With DFT (PBEsol), we obtain for La_Mg in rock-salt MgO (charge +1) a distance from La to O (the 6 nearest O) of 2.26 Å and a stretching force constant between La and O (the 6 nearest O) of 8.1 eV/Å².